DFT results

crystal  space group  theory  slope of ln(magnetic moment) vs. ln(volume)  bulk modulus of elasticity [GPa]
CoNi2  I4/mmm  DFT-r2SCAN  0.45  224
Mn2NiAl  I-4m2  DFT-r2SCAN  1.05  112
TiTa5W4  P4/mmm  DFT-r2SCAN  5.21  223
VPt9Ga2  P4/mmm  DFT-r2SCAN  1.92  243